gaseous W(NH2)3, name: triamidotungsten / B2GP-PLYP-D3(BJ)//ωB97X-D3(BJ) (remark: not checked against measurements; spin-contaminated) / vertical electron affinity EA_v 0.19 eV / electron affinity E(optimized neutral) − E(optimized anion) 0.24 eV / vertical detachment energy of the anion 0.22 eV
MoSi2 [I4/mmm], free-standing 1.13 nm thick (110) film, 5 atomic layers, with 5.6 N atoms/nm² adsorbed in an ordered layer on the top face / RPBE on rescaled r²SCAN geometries / DOS(E<sub>F</sub>) normalised by the number of atoms in the conductor 0.330 states/(eV atom)
O-terminated TiN(111) with 1 ML O on the sites of the next N layer and H on 1/3 of the O atoms, reaction O-H* + Si(nPr)(OMe)3 → O-Si(nPr)(OMe)2* + MeOH (Si(nPr)(OMe)3 = trimethoxy(propyl)silane), 0.93 nm² cell / RPBE//r²SCAN+rVV10 (remark: r2SCAN+rVV10 missed its lab check on barriers; includes a surface proton's move) / transition-state energy relative to the adsorbed state 1.69 eV
short-circuited HfN(111)/wz-AlN(0001)/HfN(111) heterostructure with each electrode terminated by its N plane, 8 cation planes thick, rock-salt HfN strained to fit the film, abrupt single-domain model / r²SCAN+rVV10 (remark: not checked against measurements) / out-of-plane polarization P<sub>z</sub> of the film's central structure, evaluated at zero field with the nonpolar layered hexagonal phase as the reference 139.4 μC/cm2 / electric displacement at the centre of the film 143.3 μC/cm2 / out-of-plane lattice strain in the center of the film relative to bulk under the same in-plane strain 0.4 % / mean out-of-plane polar shift between the cation and anion sublattices in the bulk 0.59 Å
the Σ3 (22-1)/(001)[1-10] asymmetric tilt grain boundary in CsCl-type IrAl / LAK + Landauer transport (remark: the same calculation in r2SCAN missed its lab check on pure metals' clean boundaries) / resistance-area product 12.2 fΩ m² / average electron reflection coefficient, incident from the (22-1) grain 77.4 % / average electron reflection coefficient, incident from the (001) grain 78.1 % / conductance per area from the Landauer formula 0.06374 ×10¹⁵ S/m²
α-Al2O3 [R-3c], Ga on Al's site, charge -1, spin 1/2, about C3 symmetry, nucleus: Al with 6 O at 1.85 to 1.99 Å, 3.37 Å from the atom with the most spin, mean of 3 alike / PBEsol on HSE06 geometries (remark: this charge is never the stable one) / e²qQ/h of ²⁷Al -5.07 MHz / integrated spin magnetization in the atom's Voronoi volume 0.002 electrons
silicon (100) surface (2×1) whose dimers each carry one hydrogen atom and one NH<sub>2</sub> group, with all the groups on the same side of the row, surface N atom (bonded to 2 H and Si, and to Hf of the adsorbate; 0.1 Å above the adsorbate-free surface's top heavy atom) beside the adsorbed product of the step N-H* + HfCl4 → N-HfCl3* + HCl, coverage 0.85 per nm² / r²SCAN ΔSCF on r²SCAN+rVV10 geometries (remark: its lab check passed, but had no case like this; the product may have lower forms) / N 1s binding energy (referenced to the vacuum level of the adsorbate-free surface, calibrated to one measured line) 403.46 eV
single gas-phase pair of neutral Xe and La atoms, lowest electronic state found, spin-unrestricted / scalar-relativistic CCSD(T) (remark: unlike r2SCAN's) / number of excess majority-spin electrons at a distance of 3 Å 1 / number of excess majority-spin electrons at a distance of 3.25 Å 1 / number of excess majority-spin electrons at a distance of 3.5 Å 1 / number of excess majority-spin electrons at a distance of 3.75 Å 1
gas-phase dissociative ionization e⁻ + InH(OMe) → InH⁺ + OCH3 + 2 e⁻ / CCSD(T)//ωB97X-D3(BJ) (remark: not checked against measurements) / 0 K thermochemical limit for the reaction 9.86 eV
Si-terminated fluorite NiSi2(111) / 4 atomic planes of bcc Ta(110) / Si-terminated fluorite NiSi2(111) junction, listed from the bottom up, matched at 5:8:5 surface cells, strained by up to 1.2%, each crystal's close-packed rows turned from the last one's by 25° then 25°, the two leads aligned / RPBE (remark: the same calculation in r2SCAN missed its lab check; an idealized interface) / work of adhesion of the interface between Ta and the upper NiSi<sub>2</sub> 2.79 J m-2
H_i near the pseudomorphic Si<sub>0.5</sub>Ge<sub>0.5</sub>/Si(001) interface, 8.1 Å into the Si0.5Ge0.5 from interface 1, bonded to 1 Ge + 1 Si at charge +1, bonded to 1 Si at charge -1 / HISS (remark: one site in one model; the same calculation in HSE06 missed its lab check) / +1/-1 CTL relative to the Si<sub>0.5</sub>Ge<sub>0.5</sub> VBM 0.48 eV
beta-trisilicon tetranitride, Ir<sub>Si</sub> center, net spin 0 μB at charge +1 and 1 μB at charge 0 / r2SCAN (remark: such values missed their lab check) / ΔE<sub>rel</sub> at q = +1, initial geometry q = 0 0.66 eV / Huang-Rhys parameter for charge state +1, from the relaxed geometry of charge state 0 14 / effective phonon energy ħΩ in charge state +1, along the +1/0 configuration coordinate 36 meV / ΔE<sub>rel</sub> at q = 0, initial geometry q = +1 0.72 eV / Huang-Rhys parameter for charge state 0, from the relaxed geometry of charge state +1 15 / effective phonon energy ħΩ in charge state 0, along the +1/0 configuration coordinate 38 meV
aqueous cleavage of the Si-O bond of SiF2-O in the ring SiF2O(SiH2O)3 (a cluster model of SiO2) by HF2⁻, 3 further explicit waters, etchant at 1 mol/L, associative path / PBE0-D3(BJ)/SMD//B3LYP-D4 (remark: this method missed its lab check) / G(TS4) − G(separated reactants) for Si-O cleavage at 25 °C 14.5 kJ/mol / product-complex free energy at 25 °C, referenced to the free reactants -7.6 kJ/mol
amorphous 2:1:2 indium-gallium-zinc oxide, Zn atom (neighbours O at 1.89, 1.91, 1.94 and 2.01 Å; nearest metal Ga at 2.86 Å; 3.48 Å from the defect) at an O vacancy (charge +2; the missing O was bonded to 1 In and 3 Zn; nearest metals Zn at 1.8 Å, Zn at 2.7 Å, In at 3.1 Å, Zn at 3.5 Å and Ga at 3.6 Å) / r²SCAN ΔSCF (remark: not checked against measurements; a learned potential made the glass; includes a lasting rearrangement of the glass; without the cell's charged background, about 0.2 eV higher per unit of positive charge) / E<sub>B</sub>(Zn 2p) − ⟨E<sub>B</sub>(Zn 2p, defect-free film)⟩ -0.94 eV
hexagonal lanthanum sesquioxide, Ni<sub>La</sub> center, in its lowest form at each charge / DD-r²SCAN (remark: not checked against measurements) / relaxation volume ΔV<sub>rel</sub> of the 0 charge state -3.9 Å^3
C_Ni defect 0.1 Å beneath the Ni/Si-terminated (010) surface of NiSi, axes b < a < c, C relaxes off the site / r²SCAN+rVV10 on rescaled rev-vdW-DF2 geometries (remark: the same calculation in rev-vdW-DF2 missed its lab check on pure metals; a host atom moved far off its site) / substitutional incorporation energy of C from CH<sub>4</sub> gas, with 2 H<sub>2</sub> released and the displaced Ni placed in ferromagnetic solid Ni 2.77 eV / E<sub>seg</sub> (vs. equivalent site 5.0 Å deep, negative when this site is preferred) -1.95 eV